Calculated properties

compound	system	method	remark	binding energy Eb of the hafnium 4f7/2 level with respect to the vacuum level of the surface without adsorbates (calibrated to one measured line) [eV]
hydroxylated (-111) face of monoclinic-phase HfO2 bearing 2.3 terminal and 2.3 bridging OH groups per square nanometer	surface Hf atom (bonded to 6 O, and to Ru of the adsorbate; 1.9 Å below the adsorbate-free surface's top heavy atom) beside the adsorbed product of the step O-H* + Ru(EtCp)2 → O-Ru(EtCp)* + EtCpH, θ = 0.76 nm⁻²	PBEsol ΔSCF on r²SCAN+rVV10 geometries	its lab check passed, but had no case like this; its calibration, in a metal, may not carry over; the product may have lower forms; less sure for a transition metal in a compound	20.65